α-Al2O3 in R-3c, Si on Al's site next to interstitial O, charge -1, atom: O with 4 Al at 1.86 to 1.97 Å and 3 O at 2.16 to 2.28 Å, part of the defect / DFT (r2SCAN) / ground-state Bader charge of O: -1.66 e / defect-induced change in the Bader charge on oxygen: 0.01 e
(101)-oriented α-cristobalite SiO2 with a single-silanol surface concentration of 4.9 × 10¹⁴ cm⁻², O atom (in C4H12NOSi; bonded to H and Si; accepting an H bond from O, donating an H bond to O) of the adsorbed product of the step O-SiH2(NEt2)* + N2O → O-SiH(NEt2)(OH)* + N2 (earlier: SiH2(NEt2)2 binds at O-H and loses NEt2 as HNEt2), coverage 0.61 per nm² / r²SCAN on r²SCAN+rVV10 geometries (remark: the product may have lower forms) / ground-state Bader charge of O: -1.49 e / final-state Bader charge of O, including the core-hole charge: -0.87 e / Bader electron gain ΔN of the adsorbate in response to core ionization (overestimates the transferred charge): 0.13
m-hafnium oxide, V_O–In_Hf pair, charge -1, on the O site with 3 Hf at 2.04 to 2.14 Å / DFT (r2SCAN) / Bader effective charge of an individual O atom at a distance of 2.4 Å from the defect center: -1.27 e / Bader effective charge of an individual O atom at a distance of 2.5 Å from the defect center: -1.28 e / Bader effective charge of an individual Hf atom at a distance of 2.5 Å from the defect center: 2.53 e / Bader effective charge of an individual O atom at a distance of 2.6 Å from the defect center: -1.33 e / Bader effective charge of an individual Hf atom at a distance of 2.6 Å from the defect center: 2.52 e / Bader effective charge of an individual O atom at a distance of 2.7 Å from the defect center: -1.33 e
amorphous InGaZnO4 surface with OH at an areal density of 6.9 nm⁻², surface O atom (bonded to Ga, and to Si of the adsorbate; 0.3 Å below the adsorbate-free surface's top heavy atom; one of 2 alike) beside the adsorbed product of the step O-H* + O-SiH3* → (O)2SiH2* + H2 (earlier: SiH3(NiPr2) binds at O-H and loses NiPr2 as HNiPr2), coverage 0.86 per nm² / r²SCAN on r²SCAN+rVV10 geometries (remark: one small patch, and a learned potential made the glass; the surface is metastable, as it has a lower form; the product may have lower forms) / ground-state Bader charge of O: -1.48 e / final-state Bader charge of O, including the core-hole charge: -0.84 e / full span of initial-state O 1s XPS shifts within the set of like atoms (highest − lowest): 0.12 eV
Si(100)-(2×1):H,OH with one of each on every dimer and all OH along the same edge of the row, surface O atom (bonded to H and Si, and to In of the adsorbate; donating an H bond to O; level with the adsorbate-free surface's top heavy atom) beside intact adsorbed InMe3, coverage 0.85 per nm² / r²SCAN on r²SCAN+rVV10 geometries / ground-state Bader charge of O: -1.49 e / final-state Bader charge of O, including the core-hole charge: -0.92 e
hydroxylated wurtzite ZnO(0001) (5.6 bridging OH/nm²), surface O atom (bonded to H and 2 Zn; accepting an H bond from O; 0.2 Å above the adsorbate-free surface's top heavy atom) beside reacted EtSH (split into C2H5S (on Zn) and H (on O)), coverage 0.92 per nm² / r²SCAN on r²SCAN+rVV10 geometries (remark: the slab has an unscreened polarization field; other products may be lower) / ground-state Bader charge of O: -1.28 e / final-state Bader charge of O, including the core-hole charge: -0.82 e
Ru(0001) slab with an ordered (2×2) overlayer of O adatoms in threefold hcp positions (¼ monolayer), surface O atom (bonded to 3 Ru, and to Al of the adsorbate; 0.2 Å above the adsorbate-free surface's top heavy atom) beside reacted AlMe3 (split into C2H6Al (on O and Ru) and CH3 (on Ru)), coverage 0.99 per nm² / r²SCAN on r²SCAN+rVV10 geometries (remark: other products may be lower) / ground-state Bader charge of O: -1.18 e / final-state Bader charge of O, including the core-hole charge: -0.81 e
pristine (001) facet of m-ZrO2, surface O atom (bonded to 3 Zr; 1.7 Å below the surface's top heavy atom; one of 4 alike) / r²SCAN on r²SCAN+rVV10 geometries (remark: the surface is metastable, as it has a lower form) / ground-state Bader charge of O: -1.29 e / final-state Bader charge of O, including the core-hole charge: -0.80 e